Simulation summary

r²SCAN predicts that a neutral Cd-on-Zn antisite in rhombohedral CdZn3Sn2O8 (cadmium zinc tin oxide) (R-3m, no. 166) (cell size N_atoms = 28) has a mean radial displacement of the defect's first coordination shell (positive outward) of 0.118 Å and a largest host-atom relaxation distance of 0.142 Å.
MACE-MPA-0 (machine-learned potential) predicts that tetragonal V-Au compound V8Au (I4/mmm, no. 139) has a Hill-averaged shear modulus GH of 49.54 GPa, an aggregate Young's modulus Y (VRH) of 135.3 GPa, a C11 of 244.6 GPa, a C12 of 129.4 GPa, a C13 of 129.0 GPa and a C33 of 251.6 GPa.
GGA-PBEsol gives Re substituting for Fe in Ba3RuFe2O9 (P-3m1) (1 in 4) a density of states within about 0.4 eV of the Fermi energy of 0.333 states/eV per atom, a spin polarization ratio near the Fermi energy of -25.86 %, a total spin moment per cell of 15.33 Bohr magnetons and a maximum site-projected spin moment of 3.526 Bohr magnetons.
HSEsol predicts that Ta3V4Sn (P4/mmm) has a density of states within about 0.4 eV of the Fermi energy of 0.814 states/eV per atom.
PET-OMAD-S (machine-learned potential) gives V2AuS4 (Imm2) (remark: without LO-TO splitting) a highest Γ-point phonon frequency of 511 cm⁻¹.
GGA-PBEsol gives orthorhombic TiSnS3Se (Imm2, no. 44) an atomic volume of 22.2 Å^3/atom.
HSE gives a neutral vacancy on the Au sublattice (4-fold site) in tetragonal La-Au-Zn-Ga compound La2Au3Zn4Ga (P-4m2, no. 115) (cell size N_atoms = 30) a density of states within about 0.4 eV of the Fermi energy of 0.488 states/eV per atom.
r²SCAN predicts that the (0 1 0) face of orthorhombic MnRhP (manganese rhodium phosphide) (Pnma, no. 62) (t_film = 7.2 Å) has a density of states within about 0.2 eV of the Fermi energy of 0.598 states/eV per atom, a spin polarization ratio near the Fermi energy of 3.63 % and a maximum site-projected spin moment of 3.989 Bohr magnetons.
r²SCAN predicts that the (1 0 0) face of tetragonal LuFe2Si2 (lutetium iron silicide) (I4/mmm, no. 139) (t_film = 5.8 Å) (remark: doubtful) has a workfunction of 4.40 eV.
DFT-LDA predicts that the (0 1 0) face of monoclinic Ga2AlP3 (gallium aluminum phosphide) (Cc, no. 9) (t_film = 11.6 Å) has a computed band gap of 1.11 eV.
HSE predicts that substitutional W on the Mn site in tetragonal Ti-V-Cr-Mn compound TiVCrMn (P4mm, no. 99) (substitution level 1/8) has a substitutional energy of -0.60 eV.
GGA-PBEsol predicts that monoclinic Ti2V6C4As3P (Cm, no. 8) has an atomic volume of 11.7 Å^3/atom.